MnBe (Pm-3m); r2SCAN meta-GGA; strain ε of the best symmetry-retaining coincidence lattice with Si(111): 0.2 %; smallest commensurate supercell area on Si(111) with at most 2% strain: 13 Å²; ε_misfit for the best simple lattice match to Si(111) without symmetry breaking: 0.2 %; misfit strain for the best simple lattice match to Si(111): 0.2 %
Sr₃MoON₃F (R3m); r2SCAN meta-GGA; strain ε of the best symmetry-retaining coincidence lattice with Si(111): 0.5 %; smallest commensurate supercell area on Si(111) with at most 2% strain: 51 Å²; ε_misfit for the best simple lattice match to Si(111) without symmetry breaking: 0.5 %; misfit strain for the best simple lattice match to Si(111): 0.5 %
K₆MoPO₆F₅ (P3m1); r2SCAN meta-GGA; strain ε of the best symmetry-retaining coincidence lattice with Si(111): 0.8 %; smallest commensurate supercell area on Si(111) with at most 2% strain: 51 Å²; ε_misfit for the best simple lattice match to Si(111) without symmetry breaking: 0.8 %; misfit strain for the best simple lattice match to Si(111): 0.8 %